Simulation summary

When gaseous NbMe5 (name: pentamethylniobium) is calculated with ωB97M-V//ωB97X-D3(BJ), the C 2p character of the orbital vacated on vertical ionization is 63 %, the Nb 4d character of the orbital vacated on vertical ionization is 24 %, the H 1s character of the orbital vacated on vertical ionization is 6 %, the C 2s character of the orbital vacated on vertical ionization is 4 % and the root-mean-square (RMS) radius of the orbital from which the electron is removed in vertical ionization is 2.0 Å.